Computed values

formula, symmetry, method, theoretical energy gap [eV]
HfZr3Mo8O32, C2, r2SCANh, 4.2
tetragonal Rb₂GeTe₅, I4/mcm, r2SCAN+rVV10, 0.5